First-principles data

Formula; Space group; Theory; Formation energy [eV/atom]
RbNaO; R-3m, rhombohedral; vdW-DF3-opt2; -1.19